First-principles data

According to rev-vdW-DF2, the band of the skeletal bend at C bonded to three C and Hf (3 modes per cell) at the reacting site after the step O-H* + Hf(MeCp)2Me(OMe) → O-Hf(MeCp)2(OMe)* + CH4 on hydroxylated (101) face of α-cristobalite SiO2 with 4.9 OH nm⁻² present as single silanols (1.6 nm² cell) (remark: such values missed their lab check in r2SCAN+rVV10; the product may have lower forms) has a harmonic band position averaged over modes with intensities as weights of 611 1/cm.
At the GGA-PBEsol level, the band of the O-H stretch of weakly hydrogen-bonded OH bonded to Si (one mode per cell) at the reacting site after the step O-H* + HfCl4 → O-HfCl3* + HCl on (111) face of silicon with one OH grafted onto each outermost silicon atom (1.2 nm² cell) (remark: an idealized termination; the product may have lower forms) shows a band position (harmonic approximation) of 3396 1/cm.
At the rev-vdW-DF2 level, the band of the Hf-O stretch of OH bonded to Hf (one mode per cell) at the reacting site after the step (O)2HfCl2* + H2O → (O)2HfCl(OH)* + HCl (earlier: HfCl4 binds at O-H and loses Cl as HCl, then the grafted group loses Cl as HCl to another O-H) on hydroxylated m-HfO2(-111) surface (OH coverage: 2.3 nm⁻² terminal, 2.3 nm⁻² bridging) (1.3 nm² cell) (remark: such values missed their lab check in r2SCAN+rVV10; the product may have lower forms) shows a band position (harmonic approximation) of 524 1/cm.
According to GGA-PBEsol, the band of the Si-N stretch of NH2 bonded to Si (mixed with the motion of the slab's own bonds; 6 modes per cell) at the reacting site before the step N-MoF5* + N2H4 → N-MoF4(NHNH2)* + HF (earlier: MoF6 binds at N-H and loses F as HF; one surface proton had also moved) on β-Si3N4(0001) covered with NH2 (6.0 nm⁻²) and NH (6.0 nm⁻²) (1.5 nm² cell) (remark: such values missed their lab check in r2SCAN+rVV10; less sure, as it couples to atoms that were held) has a harmonic band position averaged over modes with intensities as weights of 850 1/cm.